cubic SrTiO3 (No. 221), V_Sr^{×} center, 40-atom supercell, referenced to the pure elements by r²SCAN+rVV10 (remark: doubtful: it includes the strain energy of another functional's geometry) → energy of formation 9.84 eV
ZrTi3Li4 (I4mm) by PW91 → computed bandgap 0.00 eV
La2NiSi3 (P-6m2), neutral La interstitial, 24-atom cell, from the pure elements by PBE (remark: doubtful: it includes the strain energy of another functional's geometry) → energy of formation 5.27 eV
hexagonal TaWC2 (No. 187) by PBEsol → volume per atom 10.8 Å³ per atom
orthorhombic CoFe (No. 67), (010) surface, thickness t = 8.1 Å by MACE-MPA-0 (machine-learned potential) → E_surf 2.33 J m⁻²
Y2AlSi2 (Immm), (100) surface, 6.1 Å film by LDA (remark: doubtful: it includes the strain energy of another functional's geometry) → E_surf 1.71 J m⁻²
monoclinic ordered Ge0.375Si0.625 (No. 6) by PBEsol → a 6.756 Å, unit-cell parameter b 3.916 Å, c 6.763 Å
rhombohedral Ti2Pd3Si2 (No. 160), W_Ti center (11-fold site), 1 in every 8 substituted by PET-OMAD-S (machine-learned potential) → energy of substitution 2.69 eV